First-principles data

| compound | system | functional | remark | ΔE_bulk of the parent phase relative to the m-phase (P21/c) [meV per cation] |
|---|---|---|---|---|
| a free-standing (011) film of 5 cation layers cut from polar orthorhombic (Pmn21) HfO2 | indexed on a 3.4 × 5.1 × 3.8 Å cell, with 2 × (O replaced by 2 F) on each face per 43 Å² cell, faces named by its polarization as cut | LDA on r2SCAN+rVV10 geometries | not checked against measurements | 101.0 |
| a free-standing (101) film of 8 cation layers cut from polar orthorhombic (Pca21) Hf0.5Zr0.5O2 | polar axis c, Hf and Zr in alternate planes, with 3 HCl taken up on each face per 37 Å² cell | PBEsol on r2SCAN+rVV10 geometries | not checked against measurements | 55.2 |
| freestanding ZrO2 membrane with (100) faces and 6 cation layers, derived from the centrosymmetric Pbcn polymorph | indexed with a = 5.0 Å, b = 5.6 Å, c = 5.2 Å, coverage of 1 HF per 29 Å² on each surface | LDA on r2SCAN+rVV10 geometries | not checked against measurements | 198.1 |